Computed values

r2SCAN meta-GGA predicts that BaCaMg2 [No. 123] (at the lattice parameters of BaSrMg2) has a lowest zone-center optical phonon frequency (negative if imaginary) of 27.28 cm-1.

SOGGA gives Cs3RbPd2H8 [No. 81] (remark: doubtful: it includes the strain energy of another functional's geometry) a ΔHf of -0.29 eV/atom.

HSE06 hybrid DFT predicts that LiCaYF6 [No. 143] (remark: without LO-TO splitting) has a highest phonon wavenumber at q = 0 (without LO–TO splitting) of 439 cm-1.

HSE06+BSE gives ScC3O6H3 [No. 160] an EB of the lowest-lying direct exciton of 1.455 eV, a lowest dipole-allowed exciton energy of 4.580 eV and a n at 589 nm including e–h interaction of 1.939.

r2SCAN+D3(BJ) predicts that Hf3SSe4Te [No. 156] (uniaxial strain ε = +1% along [11-20]) has a lowest zone-center optical phonon frequency (negative if imaginary) of 17.15 cm-1.

MACE-MPA-0 (machine-learned potential) predicts that LiSr2AgP2 [P-6m2] has a C44 of 29.39 GPa, a Poisson's ratio (Voigt–Reuss–Hill average) of 0.247, a speed of sound (longitudinal, polycrystalline) of 4.726 km s⁻¹, a shear sound speed (polycrystalline) of 2.741 km s⁻¹ and a Debye temperature ΘD from the average sound velocity of 318.2 K.

r2SCAN meta-GGA predicts that CuSc2ZrO [No. 123] (remark: without LO-TO splitting) has a highest phonon wavenumber at q = 0 (without LO–TO splitting) of 552 cm-1.

GFN1-xTB (tight binding) gives wurtzite BeTe (ε_biax = +1.2% in the (0001) plane) an E(ε) − E(0) of 4.060 meV per atom and a direction-averaged in-plane stress σip (positive for tension) of 2.478 GPa.

optB88-vdW gives PbCdSn2Te4 [No. 47] a cell volume per atom of 32.4 Å3/atom.

r2SCAN meta-GGA predicts that LuNiF6 [No. 148] (at the lattice parameters of LuRhF6) has a largest local magnetic moment (spin contribution) of 2.256 Bohr magnetons.

r2SCAN meta-GGA predicts that Sr2TlTaO6 [No. 12] has a ΔHf of -2.70 eV/atom.

MACE-MPA-0 (machine-learned potential) predicts that Ta4AlC2As [No. 187] has a ΔHf of -0.57 eV/atom.

DFT (PBEsol) predicts that alpha-GeTe [R3m] (at 0.5 GPa) (remark: doubtful) has a phonon thermal conductivity κph in the plane normal to c at 300 K of 4.738 W m⁻¹ K⁻¹. As measured, GeTe (R3m) has a thermal conductivity of 3 W/(m K) (1e+21 carriers per cm³, 300 K, lattice part, pristine, p-type).

r2SCAN meta-GGA gives In5AlN3P3 [No. 156] a unit-cell edge length a of 3.795 angstrom, a lattice parameter c of 18.69 angstrom, a ρ of 5.245 g/cc and an average nearest-neighbour interatomic distance of 2.221 angstrom.

DFT (PBEsol) gives La3CuGe3 [No. 44] (ε_biax = -2% in the (001) plane) a theoretical band gap Eg of 0.00 eV.

HSE06 hybrid DFT predicts that GdIr2Si2 [No. 139] (ε_biax = -2% in the (001) plane) has a cell volume per atom of 16.0 Å3/atom.

r2SCAN meta-GGA gives RhCo4 [No. 87] a unit-cell edge length a of 5.713 angstrom, a lattice parameter c of 3.568 angstrom, a ρ of 9.657 g/cc, an average nearest-neighbour interatomic distance of 2.508 angstrom and an average distance from Rh to its 12 nearest neighbors of 2.554 angstrom.

DD-r2SCANH predicts that Cs2HfF6 [No. 164] has a theoretical direct gap Eg,dir of 12.85 eV.

DFT (PBEsol) gives In2Ga5AlAs8 [No. 156] a theoretical band gap Eg of 0.00 eV.

DFT (PBEsol) gives SrAg2Al3 [No. 191] a product of resistivity and electron mean free path in the ab plane of 15.83 10⁻¹⁶ Ω m², a c-axis resistivity–mean free path product of 15.98 10⁻¹⁶ Ω m², a Poisson's ratio (Voigt–Reuss–Hill average) of 0.234, a speed of sound (longitudinal, polycrystalline) of 5.148 km s⁻¹, a shear sound speed (polycrystalline) of 3.032 km s⁻¹ and a Debye temperature ΘD from the average sound velocity of 369.9 K.

HSE06 hybrid DFT gives InGa3AlN5 [No. 160] (ε_biax = -1.6% in the (0001) plane) a theoretical direct gap Eg,dir of 1.935 eV, an E(ε) − E(0) of 8.154 meV per atom and a direction-averaged in-plane stress σip (positive for tension) of -7.000 GPa.

HSEsol gives Cu3In [No. 139] a theoretical band gap Eg of 0.00 eV.

MACE-MPA-0 (machine-learned potential) predicts that Sc2AgGa3 [No. 156] has a lowest zone-center optical phonon frequency (negative if imaginary) of 94.32 cm-1.

DD-RSH-CAM+SOC predicts that Sr2Li2AsPO8 [Amm2] has a theoretical band gap Eg of 8.26 eV.

SevenNet-0+D3(BJ) (machine-learned potential) gives InAl6N7 [No. 160] (uniaxial strain ε = +1% along [0001]) a cell volume per atom of 11.2 Å3/atom.

r2SCAN meta-GGA predicts that AgSn2Te3 [No. 71] has a DOS near EF (about ±0.2 eV) of 0.366 states/eV per atom.

r2SCAN+D3(BJ)-ATM gives BaMgAg2V2O8 [P-3] a cell volume per atom of 13.4 Å3/atom.

DFT (PBEsol) gives KNaGe2H6 [No. 6] a K0 of 13 GPa.

r2SCAN meta-GGA predicts that half-Heusler ScPdBi has a ΔHf of -0.92 eV/atom.

AM05 gives SrCdOSe [No. 186] a me* of 0.18 m_0.

DFT (PBEsol) predicts that Co4P4SeS3 [R3] has a ⟨ε∞⟩ of 21.45 and a directionally averaged long-wavelength refractive index of 4.632.

HSE06 hybrid DFT predicts that TiTaZn4 [No. 123] (at the lattice parameters of TiVZn4) has a DOS near EF (about ±0.2 eV) of 0.332 states/eV per atom.